Computed values

SCAN run on Ba1 P1 Rb1 in F-43m, #216, in the KBaP lattice finished: computed minimum direct band gap = 1.376 eV
SCAN run on Al1 As1 Cs1 H1 in P3m1, #156, biaxially strained by +2.4% in the (0001) plane, cell otherwise fixed finished: computed minimum direct band gap = 1.960 eV